Calculated properties

r2SCAN run on amorphous Ga-Zn oxide (Ga:Zn = 1:1), O atom (bonded to 3 Ga at 1.84 to 1.99 Å), defect-free, quenched sample 7 (remark: such values missed their lab check; a learned potential made the glass) finished: ¹⁷O C_Q = 4.03 MHz, quadrupolar asymmetry = 0.69
ωB97X-D3(BJ) run on reaction intermediate of TaH(CH3O)4 + BH3 → TaH2(CH3O)3 + BH2OCH3 (ligand exchange, gas phase), singlet, with both the old and the new bonds finished: Ta–O separation for the bond that undergoes scission in the reaction = 2.10 Å, MBO of the Ta–O bond that breaks in the reaction = 0.54, B–H separation for the bond that undergoes scission in the reaction = 1.28 Å, MBO of the B–H bond that breaks in the reaction = 0.66, r(Ta–H) for the bond made in the reaction = 2.04 Å, Mayer bond order of the Ta–H bond formed in the reaction = 0.31
PBEsol run on monoclinic (P21/c) HfO2 with Sc on 6.25% of the cation sites and V on 6.25% of the cation sites, stress-free, one quasi-random Hf28Sc2V2O64 cell (remark: not checked against measurements) finished: shortest axis of the pseudocubic unit cell = 5.066 Å, length of the middle pseudocubic axis = 5.151 Å, largest of the three pseudocubic cell lengths = 5.266 Å
r²SCAN on HSE06 geometries run on zinc-blende GaP [F-43m], Te on P's site next to interstitial H, charge +1, spin 1/2, about Cs symmetry, nucleus: P with 4 Ga at 2.36 Å, 2.36 Å from the atom with the most spin (remark: this charge is never the stable one) finished: local spin population from Voronoi analysis = 0.041 electrons
PBEsol on HSE06 geometries run on monoclinic ZrO2 [P21/c], Al on Zr's site next to Ga on Zr's site, charge -1, spin 1/2, about C1 symmetry, nucleus: Zr with 7 O at 2.05 to 2.28 Å, 3.44 Å from the atom with the most spin (remark: this charge is never the stable one; the isotropic part is numerically unsure by about 3 MHz; the isotropic part lacks core polarization) finished: ⁹¹Zr Fermi contact term A_iso = 3.20 MHz
HSE06 run on cubic GaAs, Fe interstitial defect, charge +2, spin 2, about C3v symmetry finished: combined contribution of all arsenic atoms to the net spin magnetisation = 0.46 electrons, combined contribution of all iron atoms to the net spin magnetisation = 3.42 electrons, combined contribution of all gallium atoms to the net spin magnetisation = 0.12 electrons
r²SCAN+rVV10 run on SnO [P4/nmm], litharge structure, in tension along [001], other stresses relaxed finished: separation of the tin–oxygen neighbours most extended by the load at 0% applied tensile strain = 2.219 Å, separation of the tin–oxygen neighbours most extended by the load at 1% applied tensile strain = 2.220 Å, separation of the tin–oxygen neighbours most extended by the load at 2.5% applied tensile strain = 2.220 Å, separation of the tin–oxygen neighbours most extended by the load at 5% applied tensile strain = 2.220 Å, separation of the tin–oxygen neighbours most extended by the load at 5.6% applied tensile strain = 2.221 Å, separation of the tin–oxygen neighbours most extended by the load at 6.2% applied tensile strain = 2.221 Å
PBEsol run on GaN in the flat-layer P6_3/mmc-type hexagonal structure (planarity imposed), with Mg on 16.7% and Hf on 16.7% of cation sites, clamped to the wurtzite phase's (0001) plane at 0% biaxial strain, one quasi-random Ga32Mg8Hf8N48 cell (remark: not checked against measurements) finished: ΔE vs. wurtzite film = 325.7 meV per formula unit
r²SCAN+rVV10 run on amorphous Al3O3N, reaction Al-O + H2 → Al-H + H-O of one molecule with one Al-O bond, at one 1.76 Å bond picked as typical, with the attacked Al bonded to 2 O and 2 N, and the leaving O to 3 Al at angles of 93° and 137° to the bond, in the product (remark: a learned potential made the glass; other bonds change too; the attacked bond doesn't fully break) finished: r(Al_attacked–O_leaving) = 1.94 Å, Al–H distance (attacked atom to the molecule's attacking atom) = 1.71 Å, d(H_attacking–H_transferred) = 2.30 Å, interatomic distance between the departing O and the migrating H = 0.98 Å
DD-PBE0 on HSE06 geometries run on diamond cubic Si [Fd-3m], pair made of substitutional Zn and a Na interstitial defect, charge 0, spin 1/2, about Cs symmetry, nucleus: Si with 3 Si at 2.33 to 2.40 Å, 1 Zn at 2.45 Å and 1 Na at 2.73 Å, 4.02 Å from the atom with the most spin, mean of 2 alike (remark: probably depends on the cell's size; rough, as it's sensitive to the k-mesh; the isotropic part lacks core polarization) finished: ²⁹Si isotropic hyperfine coupling constant = -4.44 MHz, axial spin-dipolar term b of the ²⁹Si A-tensor (A∥ = a_iso + 2b) = -3.74 MHz
scalar-relativistic r²SCAN run on isolated neutral Hf–Hg atom pair, lowest electronic state found, positive if the Hg end is positive finished: electric dipole moment at an internuclear distance of 2.8 Å = -0.23 D
r²SCAN+rVV10 run on Be-Hf co-doped wurtzite GaN with 8.33% Be and 8.33% Hf on the cation sites, stress-free, one quasi-random Ga40Be4Hf4N48 cell (remark: this method missed its lab check) finished: ε∞,⊥ = 5.55, ε∞,∥ = 5.75
ωB97X-D3(BJ) run on transition state of the gas-phase ligand metathesis of MoBr4 with SiH2Cl2 yielding MoHBr3 and SiHBrCl2, triplet path finished: distance between the Si and Br atoms of the bond being made = 2.51 Å, MBO(Si···Br) for the bond being formed = 0.59
r²SCAN on HSE06 geometries run on ordered Hf0.5Zr0.5O2 [Pc], pair made of a C-on-O substitution and a Sr-on-Hf substitution, polar orthorhombic phase, Hf and Zr in alternate (001) planes, charge +1, spin 1/2, on the O site with 2 Hf and 2 Zr at a mean 2.19 Å, about C1 symmetry, nucleus: Zr with 7 O at 2.01 to 2.31 Å, 3.26 Å from the atom with the most spin (remark: this charge is never the stable one; the isotropic part lacks core polarization; in a test radical the isotropic part was over 25% off the all-electron value) finished: Zr-91 spin-dipolar hyperfine constant A_dip (A∥ = A_iso + 2A_dip) = -2.00 MHz
optB86b-vdW on r²SCAN geometries run on AlRh [Pm-3m], Ga diffusion via vacancies, on Rh's site, paired with a vacancy of Rh (remark: the same calculation in r2SCAN missed its lab check; an upper bound) finished: activation energy of diffusion at a fixed vacancy concentration = 3.05 eV
optB88-vdW//rev-vdW-DF2 run on MoO2Cl2* dissociation into MoO2Cl* and Cl* on Si-terminated Mo3Si(110) with 5.9 preadsorbed I atoms per nm², 1.35 nm² cell (remark: the same calculation in rev-vdW-DF2 missed its lab check on clean surfaces' barriers; the barrier may be far too high, as the path may not begin at the reactant's lowest pose; the layer rearranges into a higher form than its reference, and a lower one may exist) finished: Ea from the adsorbed reactant = 1.16 eV, ETS relative to the gas-phase reactant = 0.42 eV
PW6B95-D3(BJ)//ωB97X-D3(BJ) run on the gas-phase oxidative addition CoCl2 + Si2H6 → Co(SiH3)2Cl2 (remark: the same calculation in ωB97M-V missed its lab check on transition metals' reaction enthalpies; a species has a lower, rearranged form; the bond is only partly broken in the product; a species is a high-lying doublet, not what would really form) finished: H(products) − H(reactants) at 298 K = 46.7 kJ/mol
DD-RSH-CAM run on zinc-blende CdS, Ca-on-Cd substitution (remark: a charge may not be stable) finished: transition level ε(2+/0) measured from the VBM = 0.13 eV, transition level ε(2+/0) measured down from the CBM = 2.55 eV
harmonic transition-state theory on optB88-vdW//rev-vdW-DF2 run on the reaction NiCl2* → NiCl* + Cl* on Al-terminated NiAl(100) (remark: the same calculation in rev-vdW-DF2 missed its lab check on barriers; it probably has a faster way to split) finished: log10 of the forward rate constant in s⁻¹ at 200 °C = 11.0, log10 of the forward rate constant in s⁻¹ at 300 °C = 11.3, log10 of the forward rate constant in s⁻¹ at 400 °C = 11.5, common logarithm of the rate constant of the back reaction in s⁻¹ per site, at 300 °C and unit coverages = 9.6, log10 of the fraction of gas-phase collisions with the surface that lead to reaction at 300 °C = 0.0
HISS run on interstitial H near the interface of Al2O3 on In-terminated InP(001), 6.1 Å into the InP from interface 2, the lower cation-terminated (001) face of InP against Al2O3, bonded to 1 P at charge +1, bonded to 1 In at charge -1 (remark: one site in one model; a metastable level in HSE06; its depth differs with its charge; the same calculation in HSE06 missed its lab check) finished: E(0/-1) − EV, with EV of InP = 1.26 eV
HSE06 run on α-Al2O3 [R-3c], Ga on Al's site next to Zr on Al's site, charge 0, spin 1/2, about C1 symmetry, nucleus: Al with 6 O at 1.84 to 2.01 Å, 3.5 Å from the atom with the most spin (remark: this charge is never the stable one; the isotropic part lacks core polarization) finished: a_iso(²⁷Al) = 24.1 MHz, ²⁷Al anisotropic hyperfine constant b (A∥ = a + 2b) = 1.38 MHz
HISS run on As vacancy near the interface of Al2O3 on As-terminated GaAs(001), 6.5 Å into the GaAs from interface 1, the upper As-terminated (001) face of GaAs against Al2O3, at a site bonded to 4 Ga (remark: one site in one model; a metastable level in HSE06; not converged with the cell's size; the same calculation in HSE06 missed its lab check) finished: E(0/-1) − EV, with EV of GaAs = 0.93 eV
RPBE//r²SCAN+rVV10 run on β-Si3N4 (0001) slab with 6.0 surface NH2 and 6.0 surface NH per square nanometer, etch step (*N)2(*NH)SiF + HF(g) + H2O(g) → (*N)(*NH)SiF2 + *NH + H2O(g) (HF breaking the Si-N back bond (to *N), with H2O as the proton's relay), 1.50 nm² cell (remark: not checked against measurements) finished: E_ads of both molecules together before reaction (negative if bound) = -0.60 eV, reaction energy ΔE = E(separated products) − E(separated reactants) = 0.87 eV, reaction energy from the separated reactants to the separated products, at the best site found = 0.13 eV, reaction energy from the separated reactants to the adsorbed products, before desorption = 0.69 eV
rev-vdW-DF2 run on Ti(C6H6)2 adsorbed on Si-terminated C54-TiSi2(111) precovered with 8.8 Cl per nm², 1.82 nm² cell (remark: the surface itself rearranges; an adsorbed state may be short-lived; the layer has a lower arrangement that the search missed; may include a further rebuilding of the surface) finished: maximum Ti-C bond length within the adsorbate = 2.45 Å, maximum C-C bond length within the adsorbate = 1.43 Å